- ZnSe: r2SCAN mean phonon frequency (Zn) 146 cm-1, mean phonon frequency (Se) 162 cm-1
- monoclinic Y5Ge2O12 [No. 12]: r2SCAN mean phonon frequency (Y) 180 cm-1, mean phonon frequency (Ge) 241 cm-1, mean phonon frequency (O) 423 cm-1
- monoclinic Ag2Al2Se3S [No. 5]: r2SCAN mean phonon frequency (Ag) 70 cm-1, mean phonon frequency (Al) 313 cm-1, mean phonon frequency (Se) 151 cm-1, mean phonon frequency (S) 258 cm-1
- monoclinic Sr6TiRu2O12 [No. 12]: r2SCAN mean phonon frequency (Sr) 136 cm-1, mean phonon frequency (Ti) 306 cm-1, mean phonon frequency (Ru) 267 cm-1, mean phonon frequency (O) 379 cm-1
- K3Ca2UO6 [C2/m]: r2SCAN+U mean phonon frequency (K) 144 cm-1, mean phonon frequency (Ca) 232 cm-1, mean phonon frequency (U) 150 cm-1, mean phonon frequency (O) 350 cm-1
- BaCl2 [P-62m]: r2SCAN+rVV10 mean phonon frequency (Ba) 86 cm-1, mean phonon frequency (Cl) 146 cm-1
- orthorhombic Pr2ZrS5 [No. 62]: r2SCAN mean phonon frequency (Pr) 114 cm-1, mean phonon frequency (Zr) 165 cm-1, mean phonon frequency (S) 238 cm-1
- hexagonal Sc4InN3 [No. 194]: r2SCAN mean phonon frequency (Sc) 271 cm-1, mean phonon frequency (In) 103 cm-1, mean phonon frequency (N) 469 cm-1
- tetragonal Rb3MgH5 [No. 140]: r2SCAN mean phonon frequency (Rb) 65 cm-1, mean phonon frequency (Mg) 213 cm-1, mean phonon frequency (H) 711 cm-1
- monoclinic Ca2Pt2Ge [No. 15]: r2SCAN mean phonon frequency (Ca) 168 cm-1, mean phonon frequency (Pt) 95 cm-1, mean phonon frequency (Ge) 155 cm-1
- Cs2PdI2Br4 [I4/mmm]: r2SCAN+rVV10 mean phonon frequency (Cs) 49 cm-1, mean phonon frequency (Pd) 155 cm-1, mean phonon frequency (I) 66 cm-1, mean phonon frequency (Br) 106 cm-1
- monoclinic Ba3PdAl10O20 [No. 12]: r2SCAN mean phonon frequency (Ba) 99 cm-1, mean phonon frequency (Pd) 290 cm-1, mean phonon frequency (Al) 465 cm-1, mean phonon frequency (O) 485 cm-1
- tetragonal Np2Se5 [No. 137]: r2SCAN mean phonon frequency (Np) 77 cm-1, mean phonon frequency (Se) 130 cm-1
- rhombohedral Mg2RhIrO6 [No. 146]: r2SCAN mean phonon frequency 383 cm-1, Debye temperature of the mean phonon frequency 735 K, widest phonon gap 94 cm-1, zero point energy 71.3 meV/atom, isochoric specific heat at 298 K 0.421 J/(g K)
- monoclinic CaAgScS3 [No. 11]: r2SCAN mean phonon frequency (Ag) 97 cm-1, mean phonon frequency (Ca) 148 cm-1, mean phonon frequency (Sc) 197 cm-1, mean phonon frequency (S) 223 cm-1
- trigonal Ca3TeS2 [No. 164]: r2SCAN+rVV10 mean phonon frequency (Ca) 178 cm-1, mean phonon frequency (Te) 105 cm-1, mean phonon frequency (S) 204 cm-1
- triclinic Cd2B2O5 [No. 2]: r2SCAN mean phonon frequency (Cd) 128 cm-1, mean phonon frequency (B) 888 cm-1, mean phonon frequency (O) 490 cm-1
- nordenskiöldine (CaSn(BO3)2): r2SCAN mean phonon frequency (Ca) 214 cm-1, mean phonon frequency (Sn) 210 cm-1, mean phonon frequency (B) 903 cm-1, mean phonon frequency (O) 514 cm-1
- hexagonal Nd3UO6Cl3 [No. 176]: r2SCAN mean phonon frequency (Nd) 118 cm-1, mean phonon frequency (U) 159 cm-1, mean phonon frequency (O) 399 cm-1, mean phonon frequency (Cl) 167 cm-1
- ruarsite (RuAsS): r2SCAN mean phonon frequency (Ru) 225 cm-1, mean phonon frequency (As) 209 cm-1, mean phonon frequency (S) 345 cm-1
- orthorhombic Ca5VN5 [No. 57]: r2SCAN mean phonon frequency (Ca) 219 cm-1, mean phonon frequency (V) 385 cm-1, mean phonon frequency (N) 434 cm-1
- CdInBr3 [Pnma]: r2SCAN+rVV10 mean phonon frequency (Cd) 93 cm-1, mean phonon frequency (In) 46 cm-1, mean phonon frequency (Br) 95 cm-1
- rhombohedral KHf2(PO4)3 [No. 167]: r2SCAN mean phonon frequency (K) 104 cm-1, mean phonon frequency (Hf) 165 cm-1, mean phonon frequency (P) 663 cm-1, mean phonon frequency (O) 504 cm-1
- Cu7Ag [I4/mmm]: r2SCAN mean phonon frequency (Cu) 162 cm-1, mean phonon frequency (Ag) 143 cm-1